Relaxed structures from a DFT study of the reaction CH3CH(CH3)OH* → CH3CH(CH2)OH* + H* on Mo(110) precovered with 8.0 Cl per nm²

They can include metastable forms and reference structures, such as a clean host or a free molecule. Learned potentials proposed many of the starting structures, and made any amorphous part.

A slab (Cl9Mo64), relaxed in rev-vdW-DF2 with the first 32 atoms held:
73
Lattice="10.9074 0 0 -3.6358 10.2836 0 0 0 25" pbc="T T F"
Mo 0 0 6
Mo 2.727 0 6
Mo 5.454 0 6
Mo 8.181 0 6
Mo -0.909 2.571 6
Mo 1.818 2.571 6
Mo 4.545 2.571 6
Mo 7.272 2.571 6
Mo -1.818 5.142 6
Mo 0.909 5.142 6
Mo 3.636 5.142 6
Mo 6.363 5.142 6
Mo -2.727 7.713 6
Mo 0 7.713 6
Mo 2.727 7.713 6
Mo 5.454 7.713 6
Mo 0.909 1.285 8.226
Mo 3.636 1.285 8.226
Mo 6.363 1.285 8.226
Mo 9.089 1.285 8.226
Mo 0 3.856 8.226
Mo 2.727 3.856 8.226
Mo 5.454 3.856 8.226
Mo 8.181 3.856 8.226
Mo -0.909 6.427 8.226
Mo 1.818 6.427 8.226
Mo 4.545 6.427 8.226
Mo 7.272 6.427 8.226
Mo -1.818 8.998 8.226
Mo 0.909 8.998 8.226
Mo 3.636 8.998 8.226
Mo 6.363 8.998 8.226
Mo 2.717 0.001 10.425
Mo 4.548 2.564 10.439
Mo 9.992 2.577 10.438
Mo 0.946 5.112 10.43
Mo 6.362 5.146 10.428
Mo 5.458 0.008 10.496
Mo 1.808 2.567 10.48
Mo 7.249 2.567 10.48
Mo -1.809 5.133 10.473
Mo 3.645 5.145 10.473
Mo -2.729 7.716 10.48
Mo 0.007 7.708 10.467
Mo 2.728 7.715 10.451
Mo 5.462 7.713 10.467
Mo -3.625 10.276 10.462
Mo 4.551 10.282 10.5
Mo 2.747 3.853 12.507
Mo -0.807 6.371 12.514
Mo 9.145 1.24 12.61
Mo 0.808 1.32 12.586
Mo 6.284 1.349 12.644
Mo 8.17 3.889 12.583
Mo 4.522 6.48 12.576
Mo 0.859 9.018 12.571
Mo 3.615 1.183 12.703
Mo 5.548 3.904 12.704
Mo 1.838 6.424 12.732
Mo 7.271 6.409 12.697
Mo 3.671 8.922 12.7
Mo -1.792 9.009 12.699
Mo 6.362 8.984 12.733
Mo -0.008 3.822 12.791
Cl 7.614 0.511 14.513
Cl -1.922 7.16 14.512
Cl 1.995 0.517 14.586
Cl 4.907 2.307 14.57
Cl 1.679 4.619 14.599
Cl 5.651 5.633 14.596
Cl 1.935 8.146 14.609
Cl 9.315 3.588 14.738
Cl 6.41 8.934 15.077
